First-principles data

## Sn₂PdAg₃Zr₂ (Pn-3m)
MACE-MPA-0 (machine-learned potential) results
remark: doubtful: the cell and its end members may not have kept one structure
energy of mixing from ZrPd2Sn and ZrAg2Sn in the Fm-3m structure: -11.37 meV/atom

## Sn₄Pd₅Ag₃Zr₄ (P-43m)
DFT (PBEsol) results
remark: doubtful: the cell and its end members may not have kept one structure
energy of mixing from ZrPd2Sn and ZrAg2Sn in the Fm-3m structure: -28.04 meV/atom